First-principles data

## a 2-atom Zn cluster on bare GaAs(110), lowest heaped or upright form
r²SCAN+rVV10 results
shortest intracluster Zn–Zn distance: 2.52 angstrom
shortest distance to a surface Ga atom: 2.47 angstrom
net Bader charge of the cluster: 0.32 e
total Hirshfeld spin moment of the cluster: 0.0 Bohr magnetons
binding energy of the cluster to the surface, relative to the free cluster in the same frozen geometry (positive if bound): 1.56 eV

## a 2-atom Zn cluster on Ti(0001), lowest flat-lying form
DFT-PBEsol results
remark: the program warned about an electronic state; the slab's magnetism may be an artefact
shortest intracluster Zn–Zn distance: 2.79 angstrom
shortest distance to a surface Ti atom: 2.57 angstrom
total Hirshfeld spin moment of the cluster: 0.0 Bohr magnetons
binding energy of the cluster to the surface, relative to the free cluster in the same frozen geometry (positive if bound): 3.68 eV

## supported Zn_4 cluster on Ru(0001) with a quarter-monolayer (2×2) adlayer of hcp-site O, most stable isomer not lying flat on the surface
r²SCAN+rVV10 results
remark: the slab's magnetism may be an artefact
shortest intracluster Zn–Zn distance: 2.39 angstrom
shortest distance to a surface O atom: 1.96 angstrom
net Bader charge of the cluster: 1.11 e
total Hirshfeld spin moment of the cluster: 0.0 Bohr magnetons
binding energy of the cluster to the surface, relative to the free cluster in the same frozen geometry (positive if bound): 5.04 eV